Simulation summary

interstitial hydrogen in low-density amorphous InGaZnO4 (5.24 g/cm³), sample #4, 168 atoms by DD-PBE0 + transition-state theory with r²SCAN prefactors (remark: a learned potential made the glass; the activation energy is too high, to judge by measurements; the highest saddle's energy is only estimated) => log10 of the defect's diffusivity in cm²/s (at 100 °C, Fermi level at the conduction band minimum, with trapping at charge -1) -24.7, log10 of the defect's diffusivity in cm²/s (at 200 °C, Fermi level at the conduction band minimum, with trapping at charge -1) -20.1, log10 of the defect's diffusivity in cm²/s (at 300 °C, Fermi level at the conduction band minimum, with trapping at charge -1) -17.0, log10 of the defect's diffusivity in cm²/s (at 400 °C, Fermi level at the conduction band minimum, with trapping at charge -1) -14.8